Simulation summary

Within SevenNet-l3i5 (machine-learned potential), CoNi$_2$Pd (P2/m) (remark: without LO-TO splitting) is found to have a maximum zone-center phonon frequency (no LO-TO splitting) of 299 cm-1.